Ru at the Σ3 (111)[1-10] symmetric tilt grain boundary (coherent twin) in fcc Cu, substituting for Cu, 6.02 solute atoms per nm² | DFT-r2SCAN (remark: the solute's site lies off the boundary plane) | d_min(Ru-Cu): 2.53 Å | Bader charge of the Ru solute: -0.24 e | expansion normal to the boundary relative to the clean boundary: 0.13 Å
diamond cubic silicon (space group Fd-3m), O-C pair (O_i–C_Si), charge 0, Cs symmetry, local vibrational mode: the 2nd highest of 5 | DFT-r2SCAN | harm. freq.: 687 1/cm | harmonic frequency calculated in the 64-atom host supercell with one k-point: 684 1/cm | harmonic vibrational wavenumber after ¹²C → ¹³C isotopic substitution of the defect's C: 669 1/cm | harmonic frequency with one ²⁸Si atom 1.61 Å from the defect's O replaced by ³⁰Si: 684 1/cm
amorphous InGaZnO4 of low density (4.75 g/cm³), O atom (bonded to 1 In, 1 Ga and 1 Zn; 3.77 Å from the defect) at interstitial H (charge -1; as a hydroxyl; nearest metals In at 2.6 Å, Zn at 2.7 Å, In at 2.7 Å, Ga at 3.0 Å and Ga at 3.1 Å) | DFT-r2SCAN (remark: not checked against measurements; a learned potential made the glass; metals trap two of the electrons, and in HSE06 such forms are almost never as stable as charge +1; without the cell's charged background, about 0.2 eV higher per unit of positive charge; with the core hole its sign may differ) | initial-state ΔBE(O 1s) vs. the O mean in the defect-free film: 0.12 eV | defect-induced initial-state shift in the O 1s binding energy of the same atom: 0.15 eV
encounter complex in the gas-phase silyl-transfer reaction between CuI and Si2H6 yielding Cu(SiH3) and SiH3I, singlet state | ωB97X-D3(BJ) | entropy difference ΔS vs. free reactants (298 K, 1 bar): -132.1 J/(mol K) | r(Cu–H) for the extra bond linking the two reactants: 1.63 Å | Mayer bond order (MBO) of the additional Cu–H bond linking the reactants: 0.36 | net charge of the first reactant fragment from Hirshfeld population analysis: -0.08 e
SiCl4 adsorption complex on clean Ru(0001), molecular adsorption, coverage 0.99 nm⁻² | r2SCAN+rVV10 (remark: at best metastable, as a reacted form is lower in r2SCAN+rVV10) | adsorbate net charge from Bader analysis: -0.04 e | work function change upon adsorption: -1.11 eV
4H-SiC (space group P63mc), As on Si's site next to interstitial H, 4H polytype, charge +1, spin 1/2, on the quasi-cubic site of Si, about Cs symmetry, nucleus: Si with 4 C at 1.87 to 1.88 Å and 1 H at 2.10 Å, 3.23 Å from the atom with the most spin, mean of 2 alike | DD-PBE0 on HSE06 geometries (remark: this charge is never the stable one; the isotropic part lacks core polarization) | A_iso(²⁹Si): -34.3 MHz | axial spin-dipolar term b of the ²⁹Si A-tensor (A∥ = a_iso + 2b): -1.27 MHz
surface reaction CH3C(CH2)CH2_ads → CH3C(CH)CH2_ads + H_ads on single-crystal Mo(321) | RPBE//rev-vdW-DF2 | activation barrier relative to the adsorbed reactant: 1.05 eV
wurtzite GaN (space group P63mc), Sc on Ga's site next to a vacancy of N, net spin 0 μB at charge +3 and 1 μB at charge +2, in a metastable form at charge +3 | DFT-HSE06 (remark: the pair isn't bound at some charges) | configuration coordinate displacement ΔQ for the +3/+2 transition: 3.40 amu^½ Å | largest atomic displacement between the +3 and +2 charge states: 0.23 Å